First-principles data

compound, case, method, remark, result
gaseous AlMeCl2(OH2), -, PBE0-D3(BJ), -, dipole moment 4.06 D; orbital energy of the HOMO -8.22 eV; theoretical frontier orbital energy gap 7.13 eV; vibrational zero-point energy 169.5 kJ/mol; standard entropy S° at 298 K 384 J/(mol K); harmonic vibrational frequency of the most intense IR band 552 cm-1
isolated neutral B–Pt atom pair, "lowest electronic state found, positive if the Pt end is positive", scalar-relativistic r2SCAN, -, dipole at 0.5 Å internuclear separation -1.70 D; dipole at 0.6 Å internuclear separation -1.64 D; dipole at 0.7 Å internuclear separation -2.39 D; dipole at 0.8 Å internuclear separation -0.51 D; dipole at 0.9 Å internuclear separation -0.42 D; dipole at 1 Å internuclear separation 0.00 D
gaseous Bi(NHtBu)3, -, PBE0-D3(BJ), -, dipole moment 1.76 D; orbital energy of the HOMO -5.68 eV; theoretical frontier orbital energy gap 5.38 eV; vibrational zero-point energy 1083.2 kJ/mol; standard entropy S° at 298 K 655 J/(mol K); harmonic vibrational frequency of the most intense IR band 1248 cm-1
gaseous NbCl5(NMe3), -, PBE0-D3(BJ), -, dipole moment 4.64 D; orbital energy of the HOMO -8.43 eV; theoretical frontier orbital energy gap 4.64 eV; vibrational zero-point energy 344.6 kJ/mol; standard entropy S° at 298 K 498 J/(mol K); harmonic vibrational frequency of the most intense IR band 387 cm-1
gaseous InH2(OH), name: dihydrido(hydroxo)indium, ωB97M-V without VV10//ωB97X-D3(BJ), -, dipole moment 1.91 D
gaseous Hf(N(SiH3)2)Cp2Cl, -, ωB97X-D3(BJ), -, dipole moment 4.09 D
isolated neutral K–Hf atom pair, "lowest electronic state found, positive if the Hf end is positive", scalar-relativistic r2SCAN, -, dipole at 1.3 Å internuclear separation -0.30 D; dipole at 1.4 Å internuclear separation -0.89 D; dipole at 1.5 Å internuclear separation -1.41 D; dipole at 1.6 Å internuclear separation -1.94 D; dipole at 1.8 Å internuclear separation -3.01 D; dipole at 2 Å internuclear separation -4.17 D
gaseous MoO2(SiH3)(acac), acac: acetylacetonate, ωB97X-D3(BJ), "a species has a lower, rearranged form", dipole moment 7.55 D